Simulation summary

crystal  method  remark  result
Ti<sub>2</sub>GaN (0001)/CaPdF<sub>6</sub> (01-12) interface  r2SCAN+rVV10  this method failed a lab check: work of separation  work of separation per unit area 7.59 J m-2
Cr<sub>5</sub>B<sub>3</sub> (001)/Cu (100) interface  r2SCAN+rVV10  -  work of separation per unit area 4.07 J m-2; shortest nearest-neighbor distance across the interface 1.91 Å; work function difference (film minus the substrate) 0.909 eV
Fm-3m NaCl(100) on I41/a BaWO4(001)  r2SCAN+rVV10  -  work of separation per unit area 0.615 J m-2; shortest nearest-neighbor distance across the interface 2.29 Å; dipole-induced potential shift at the interface -0.313 eV
ZnSe (110)/Bi<sub>12</sub>SiO<sub>20</sub> (110) interface  r2SCAN+rVV10  -  work of separation per unit area 0.483 J m-2; shortest nearest-neighbor distance across the interface 1.92 Å; dipole-induced potential shift at the interface 0.812 eV
Sc<sub>2</sub>Si<sub>2</sub>O<sub>7</sub> (010)/PbTe (100) interface  r2SCAN+rVV10  -  work of separation per unit area 0.673 J m-2; shortest nearest-neighbor distance across the interface 2.45 Å; dipole-induced potential shift at the interface -0.886 eV
Cu (100)/SiGe (110) interface  r2SCAN+rVV10  this method failed a lab check: work of separation  work of separation per unit area 2.48 J m-2
Ta (110)/LaVO<sub>4</sub> (010) interface  r2SCAN+rVV10  this method failed a lab check: work of separation  work of separation per unit area 2.22 J m-2
Rb<sub>2</sub>PtC<sub>2</sub> (10-10)/monoclinic BiVO<sub>4</sub> (010) interface  r2SCAN+rVV10  -  work of separation per unit area 0.519 J m-2; shortest nearest-neighbor distance across the interface 2.83 Å; dipole-induced potential shift at the interface -3.16 eV